We ran DFT-PBEsol on Heusler FeCo2Ge (space group Fm-3m) (-1.2% uniaxial strain along [110]) and found that its mean density of states in a window of roughly ±0.2 eV centred on E_F is 1.140 states/eV per atom, its average Fermi velocity is 2.151 10⁵ m/s, its spin polarisation in the vicinity of the Fermi level is -66.48 %, its maximum site-projected spin moment is 2.783 μ_B, its E_strained − E_unstrained is 1.128 meV atom⁻¹ and its axial stress under uniaxial loading (tensile positive) is -1.710 GPa.